{"formula": "ZrO2 (Pca2₁) doped with Sn at 6.25% of the cation sublattice", "case": "(111)-oriented film at 0% biaxial strain, single Zr30Sn2O64 special quasirandom structure", "xc": "r²SCAN+rVV10", "effective coordination of Sn atoms": 6.4, "d_mean(Sn), bond length [Å]": 2.113, "effective coordination of Zr atoms": 6.7, "d_mean(Zr), bond length [Å]": 2.145, "effective coordination of O atoms": 3.4, "d_mean(O), bond length [Å]": 2.142}
{"formula": "SrZrO3 (perovskite, 8 f.u. cell, 6 Sn in place of Zr)", "case": "single SQS, zero stress, space group P21/m", "xc": "r²SCAN+rVV10", "remark": "not checked against measurements", "Sn-site ECoN": 6, "maximum tin offset with respect to its site in the ideal structure [Å]": 0.00, "average bond length at the Zr sites [Å]": 2.082, "length of the shortest bond to any zirconium atom [Å]": 2.071, "Zr-site ECoN": 6, "maximum zirconium offset with respect to its site in the ideal structure [Å]": 0.00}